Within r²SCAN, the La-Pd-Au compound La4PdAu3 in Pmm2 is found to have a volume per atom of 27.2 Å3/atom.